When a Lu-for-Eu substitution (site 2 of 2) in europium(II) thiosilicate (space group P21/m) (12.5% Lu-doped) is calculated with r2SCANh, the theoretical largest energy gap near the Fermi level is 0.740 eV and the theoretical energy gap between occupied and unoccupied states is 0.000 eV.
When a (010) film of KCNS (roughly 13 Å in thickness, outermost S sites occupied by Te) is calculated with rVV10, the ionization energy is 5.6 eV.